DFT results

potassium bismuth oxide (KBiO2) (space group C2/c), tin incorporated on the bismuth sublattice (Sn_{Bi}), 1-in-8 replacement
functional: PET-OMat-S (machine-learned potential)
energy of substitution: 0.15 eV

ordered NbPd2In0.5Ga0.5 (space group Pmmm), lithium incorporated on the palladium sublattice (Li_{Pd}), 1-in-16 replacement
functional: r2SCAN
energy of substitution: 0.86 eV

La-Ru-Sn compound La3Ru2Sn7 (space group P2/m), lead incorporated on the tin sublattice (Pb_{Sn}) (site 3 of 4), 1-in-14 replacement
functional: rev-vdW-DF2
remark: doubtful: it includes the strain energy of another functional's geometry
energy of substitution: 0.56 eV

MgZr3N4 (space group I4/mmm), As substituting for N (next to 2 Mg and 4 Zr), 1 in 20
functional: LDA
remark: doubtful: it includes the strain energy of another functional's geometry
energy of substitution: 5.02 eV

NbW7 (space group P4/mmm), Mo substituting for W (site 4 of 4), 1 in 28
functional: r2SCAN
energy of substitution: -0.04 eV

Ba-Ag-Ga compound Ba2AgGa3 (space group Fmmm), potassium incorporated on the barium sublattice (K_{Ba}) (next to 2 Ag and 10 Ga), 1-in-8 replacement
functional: HSE06
energy of substitution: 1.47 eV

molybdenum nickel phosphide (MoNiP) (space group Pnma), vanadium incorporated on the molybdenum sublattice, 1-in-8 replacement
functional: HSE06
remark: doubtful
energy of substitution: -1.26 eV

Ta-W compound Ta3W13 (space group Amm2), hafnium incorporated on the tantalum sublattice (Hf_{Ta}) (next to 2 Ta and 6 W), 1-in-6 replacement
functional: HSE06
energy of substitution: 0.77 eV

MoSi2-type Ti2Pd (space group I4/mmm), molybdenum incorporated on the palladium sublattice (Mo_{Pd}), 1-in-9 replacement
functional: PBEsol
remark: doubtful
energy of substitution: 1.02 eV

cobalt iron silicide (Co2FeSi) (space group Fm-3m), zinc incorporated on the silicon sublattice (Zn_{Si}), 1-in-8 replacement
functional: HSE06
energy of substitution: 1.44 eV

1T-NbSe2 (space group P-3m1), Re substituting for Nb, 1 in 9
functional: optB86b-vdW
remark: doubtful: it includes the strain energy of another functional's geometry
energy of substitution: 1.51 eV

RuO2 (space group C2/m), F substituting for O (site 1 of 3), 1 in 24
functional: HSE06
energy of substitution: -0.88 eV

B11 TiAu, lead incorporated on the gold sublattice (Pb_{Au}), 1-in-16 replacement
functional: HSE06
energy of substitution: 1.13 eV

titanium sulfide (TiS) (space group P-6m2), iodine incorporated on the sulfur sublattice (I_{S}), 1-in-27 replacement
functional: r2SCAN
energy of substitution: 3.98 eV

Cd5ZnSeTe5 (space group Cm), P substituting for Te (site 1 of 5), 1 in 15
functional: PBEsol
energy of substitution: 1.25 eV

cobalt boride (Co2B) (space group I4/mcm), scandium incorporated on the cobalt sublattice (Sc_{Co}), 1-in-16 replacement
functional: HSE06
remark: doubtful: the cell isn't fully relaxed
energy of substitution: -0.88 eV

magnesium zinc oxide (Mg2Zn5O7) (space group C2/m), aluminum incorporated on the zinc sublattice (Al_{Zn}) (site 1 of 3), 1-in-15 replacement
functional: r2SCAN
remark: doubtful
energy of substitution: -1.65 eV

palladium copper nitride (PdCu3N) (space group Pm-3m), arsenic incorporated on the nitrogen sublattice (As_{N}), 1-in-7 replacement
functional: PET-OMAD-S (machine-learned potential)
energy of substitution: 1.03 eV

platinum silicide (Pt2Si3) (space group P6_3/mmc), titanium incorporated on the silicon sublattice (Ti_{Si}) (4-fold site), 1-in-18 replacement
functional: PET-OMat-S (machine-learned potential)
energy of substitution: -0.45 eV

In5Ga2AsSb6 (space group Cm), Pb substituting for Ga (next to 1 As and 3 Sb), 1 in 6
functional: PBEsol
remark: doubtful
energy of substitution: 0.72 eV

Mg-Au compound MgAu6 (space group P4/mmm), silver incorporated on the gold sublattice (Ag_{Au}) (8-fold site), 1-in-24 replacement
functional: HSE06
energy of substitution: 0.04 eV

lithium tantalum oxide (LiTaO3) (space group Cmcm), bromine incorporated on the oxygen sublattice (Br_{O}) (next to 2 Li and 1 Ta), 1-in-18 replacement
functional: revTPSS
remark: doubtful: it includes the strain energy of another functional's geometry
energy of substitution: 3.75 eV

Ca-Ni-Cu compound Ca3Ni4Cu4 (space group I-42m), iron incorporated on the copper sublattice (Fe_{Cu}), 1-in-12 replacement
functional: PET-OMat-S (machine-learned potential)
energy of substitution: 0.73 eV

scandium telluride (Sc7Te) (space group Cmcm), iodine incorporated on the tellurium sublattice (I_{Te}), 1-in-4 replacement
functional: PET-OMat-S (machine-learned potential)
energy of substitution: 1.12 eV